Computed values

According to r²SCAN+rVV10, monoclinic Sn5Te6 [C2/m, No. 12] has an Im ε_inter at ħω = 0.5 eV of 60, an Im ε_inter at ħω = 0.75 eV of 17, an Im ε_inter at ħω = 1 eV of 6.8, an Im ε_inter at ħω = 1.25 eV of 8.9, an Im ε_inter at ħω = 1.5 eV of 36 and an Im ε_inter at ħω = 2 eV of 36.
According to r²SCAN, tetragonal Pd6AgGe [P4/mmm, No. 123] has a distance between the nearest palladium and germanium atoms of 2.67 Å, a distance between nearest palladium atoms of 2.67 Å and a distance between the nearest palladium and silver atoms of 2.80 Å.
According to r²SCAN, orthorhombic TiTa6W5 [Immm, No. 71] has a DOS at EF with SOC of 0.80 per eV per atom and an atomization energy per atom with SOC of 7.39 eV/atom.
According to r²SCAN, Y4Co3Ge8 [Pmm2] has a volume-normalised absorption cross-section of a small spherical particle in water over 400–700 nm of 13 μm²/μm³ and a volume-normalised absorption cross-section of a small spherical particle in water over 700–1350 nm of 8.2 μm²/μm³.
According to HSE06, MnTi3S6 [P-31c] has a calculated min. direct gap of 0.58 eV.
According to r²SCAN, Mg5Pd4Al4 [I4/m] has a R(450 nm) of 71 %, a R(550 nm) of 66 %, a R(633 nm) of 70 % and a R(650 nm) of 71 %.
According to r²SCAN, tetragonal CeNpN2Te [I4mm, No. 107] has a me*[001] of 27 mₑ.
According to r²SCAN+rVV10, monoclinic Na2BaCeBr8 [P2/m, No. 10] has a mean net atomic charge of Na from Bader analysis of 0.88 e, a mean net atomic charge of Ba from Bader analysis of 1.57 e, a mean net atomic charge of Ce from Bader analysis of 2.06 e and a mean net atomic charge of Br from Bader analysis of -0.68 e.
At the r²SCAN+rVV10 level, monoclinic ZnSn2F6 [C2/m, No. 12] shows an effective mass of conduction electrons along a direction inclined 12° to the reciprocal lattice vector a* of 0.52 mₑ, an electron effective mass along b of 0.71 mₑ and an electron effective mass me* at 12° from c of 2.5 mₑ.
According to r²SCAN, tau-Ti3Ni20B6 (remark: metallic, and in good metals electrons carry most of the heat) has an electron thermal conductivity ke at 300 K (WF law) of 16 W m-1 K-1, a bulk/shear modulus ratio of 2.46, a longitudinal sound velocity of 6.86 km s⁻¹, a speed of sound (transverse waves) of 3.53 km s⁻¹, a mean acoustic wave velocity of 3.95 km s⁻¹, a ΘD of 550 K and a minimum lattice thermal conductivity κ_min of 1.7 W m-1 K-1.
At the r²SCAN level, monoclinic La5CoRh [P2_1/m, No. 11] shows a distance between the nearest lanthanum and cobalt atoms of 2.60 Å and a distance between the nearest lanthanum and rhodium atoms of 2.78 Å.
According to r²SCAN+rVV10 shifted to the HSE06 gap, rhombohedral Rb3Ac3PaSe8 [R-3m, No. 166] has a calculated optical absorption onset relative to Eg of 1.93 eV, a direct optical absorption onset E_onset at 10 μm⁻¹ of 4.42 eV, a coefficient of direct absorption for 589 nm light of 0.00 per μm and a maximum theoretical PV efficiency for a 0.5-micrometer-thick absorber (direct absorption only) of 5.9 %.